Calculated properties

## trigonal AgAlSe2 [P3m1, no. 156]
WC results
remark: doubtful: it includes the strain energy of another functional's geometry
relative energy E_rel (reference: I-42d structure): 46.31 meV atom⁻¹

## rock-salt ZrN [Fm-3m]
HISS results
average DOS within approximately ±0.2 eV of the Fermi level: 0.272 states/eV per atom
Fermi-surface average of v_F: 12.17 10⁵ m/s